monoclinic MgZn2Cl6 [C2/m, monoclinic], (001)-plane biaxial strain: -2.25%, cell clamped out of plane by rVV10 (remark: doubtful) -> hole mass (harmonic mean over directions) 1.386 m_e
orthorhombic C5H7Cl2N5 [Pnma, orthorhombic] by r²SCAN+D3(BJ) -> hole mass (harmonic mean over directions) 1.794 m_e
SnPt2S3Se3 [P3m1] by rVV10 (remark: doubtful: the gap is so narrow that the bands may be inverted) -> hole mass (harmonic mean over directions) 0.689 m_e
CdZnGeSe4 [I-4], -4.5% biaxial strain in the (001) plane, other dimensions held by TPSS (remark: doubtful) -> hole mass (harmonic mean over directions) 0.527 m_e
Cs2CaSnO4 [P-1], P-1 order by DFT (r2SCAN) (remark: doubtful) -> hole mass (harmonic mean over directions) 2.363 m_e
monoclinic C3IN [P21/m, monoclinic], at the lattice parameters of C3BrN by SCAN+rVV10 (remark: doubtful) -> hole mass (harmonic mean over directions) 1.693 m_e
YInSe3 [R3m] by r²SCAN+rVV10 -> hole mass (harmonic mean over directions) 0.550 m_e
C4H12F4O2Te2Pb2 [P-1], at 4.5 GPa by r²SCAN+rVV10+SOC -> hole mass (harmonic mean over directions) 1.652 m_e
trigonal Sn3Cl4Br2 [P-3m1, trigonal] by r²SCAN+rVV10 -> hole mass (harmonic mean over directions) 1.694 m_e
Rb2TeCl4Br2 [I4/mmm], on the lattice of Cs2TeCl4Br2 by vdW-DF3-opt1 -> hole mass (harmonic mean over directions) 1.243 m_e
rhombohedral NdHI2 [R3m, rhombohedral], at the lattice parameters of LaHI2 by mTASK (remark: doubtful) -> hole mass (harmonic mean over directions) 2.151 m_e
cubic Rb2NaFeBr6 [Fm-3m, cubic] by DFT (r2SCAN) (remark: not the ground state; doubtful) -> hole mass (harmonic mean over directions) 1.169 m_e
monoclinic Sn4Hg2S3Te3 [Pm, monoclinic] by DFT-PBEsol -> hole mass (harmonic mean over directions) 0.350 m_e
CH4N2Se [P-421m] by r²SCAN+D3(BJ) (remark: doubtful) -> hole mass (harmonic mean over directions) 2.182 m_e
monoclinic Ba4Zn2PNAs2 [Pm, monoclinic], -1.5% (001) biaxial strain by DFT-PBEsol -> hole mass (harmonic mean over directions) 0.264 m_e, energy relative to the unstrained cell 2.916 meV/atom, mean in-plane stress, positive in tension -1.099 GPa
orthorhombic C6H13ClN2 [Cmc21, orthorhombic], pressure: 3 GPa by TASK (remark: doubtful) -> hole mass (harmonic mean over directions) 5.827 m_e
monoclinic C7H6Cl4N2O2 [Cc, monoclinic] by rVV10 -> hole mass (harmonic mean over directions) 5.203 m_e
triclinic C32H30O8S2 [P-1, triclinic], pressure: 1 GPa by r²SCAN+D3(BJ) (remark: doubtful) -> hole mass (harmonic mean over directions) 5.540 m_e
antifluorite potassium hexachlorostannate by DFT-PBEsol (remark: doubtful) -> hole mass (harmonic mean over directions) 1.340 m_e
monoclinic Cs2Ag2ZrSe4 [C2, monoclinic] by DFT (r2SCAN) (remark: doubtful) -> hole mass (harmonic mean over directions) 1.876 m_e
monoclinic C2H6Mg [P21/c, monoclinic] by r²SCAN+D3(BJ) -> hole mass (harmonic mean over directions) 2.161 m_e
beta-aluminum titanate, [001] axis strained uniaxially by -1% by DFT (r2SCAN) -> hole mass (harmonic mean over directions) 1.034 m_e, energy relative to the unstrained cell 0.891 meV/atom, uniaxial stress, positive in tension -2.574 GPa
Cd5Zn2Te7 [R3m] by DFT (r2SCAN) -> hole mass (harmonic mean over directions) 0.222 m_e
orthorhombic Sc2AsSbO8 [Cmmm, orthorhombic] by r²SCAN+rVV10 -> hole mass (harmonic mean over directions) 1.788 m_e
monoclinic Hf3PtS6Se2 [C2/m, monoclinic] by r²SCAN+rVV10 -> hole mass (harmonic mean over directions) 0.318 m_e
monoclinic C18H14N2S4 [P21/c, monoclinic], -0.5% (100) biaxial strain by vdW-DF-C09 (remark: doubtful) -> hole mass (harmonic mean over directions) 4.445 m_e
monoclinic Al2ZnSnN4 [Pm, monoclinic], at the lattice parameters of Sc2ZnSnN4 by DFT (LDA) -> hole mass (harmonic mean over directions) 0.515 m_e
orthorhombic GeIF3 [Cmc21, orthorhombic], pressure: 3 GPa by TASK (remark: doubtful) -> hole mass (harmonic mean over directions) 2.027 m_e
monoclinic GaBr2 (gallium dibromide) [Cm, monoclinic] by optB88-vdW -> hole mass (harmonic mean over directions) 0.848 m_e
Cs2KInH4 [Cm] by DFT (r2SCAN) -> hole mass (harmonic mean over directions) 0.493 m_e
Cd2Ti2SnO8 [C2/m] by r²SCAN+rVV10 -> hole mass (harmonic mean over directions) 1.423 m_e
Na2AlH5 [P4/mmm], +3.6% biaxial strain in the (110) plane by AM05 -> hole mass (harmonic mean over directions) 0.956 m_e, energy relative to the unstrained cell 4.778 meV/atom, mean in-plane stress, positive in tension 1.644 GPa